Computed values

ordered AlP0.25As0.5Sb0.25 (space group I-4, No. 82) | PET-OMAD-S (machine-learned potential) | c44 46.57 GPa | Hill-averaged Poisson ratio 0.271 | Vickers hardness (empirical model) 5.382 GPa | longitudinal wave velocity of the polycrystalline aggregate 5.606 km/s | polycrystalline transverse sound velocity 3.144 km/s | Debye characteristic temperature from elastic data 363.0 K
In2AlAs3 (space group P-3m1, No. 164) | GGA-PBEsol | c44 39.90 GPa | orientationally averaged unscreened plasma frequency 5.970 eV | in-plane Drude plasma frequency 5.865 eV | c-axis unscreened plasma energy 6.173 eV | ρ_0λ averaged over transport directions 10.91 10⁻¹⁶ Ω m² | ab-plane ρ × λ 11.33 10⁻¹⁶ Ω m²